Computed values

Compound, System, Theory, Remark, Isotropic component of the sulfur-33 hyperfine interaction [MHz], Dipolar part T of the ³³S hyperfine tensor (A∥ = A_iso + 2T) [MHz]
m-hafnium oxide, "S–S defect pair (S_O–S_O), charge -1, spin 1/2, on the O site with 3 Hf at a mean 2.08 Å and the O site with 3 Hf at a mean 2.08 Å, about C1 symmetry, nucleus: S with 4 Hf at 2.40 to 3.09 Å and 1 O at 2.72 Å, part of the defect, 2.41 Å from the atom with the most spin", r2SCAN on HSE06 geometries, the isotropic part lacks core polarization, 2.88, -0.29